With PBE, we obtain for the (11-20) facet of rhombohedral lithium osmate (LiOsO3) [R-3c] (5.1 Å film) a density of states within about 0.2 eV of the Fermi level of 0.633 states/eV per atom.

With r2SCAN, we obtain for the cubic MnBe3 (111) surface [Pm-3m] (7.4 Å film) a density of states within about 0.2 eV of the Fermi level of 0.432 states/eV per atom, a spin polarisation near the Fermi level of -23.18 % and a largest spin moment on one atom of 2.164 μB.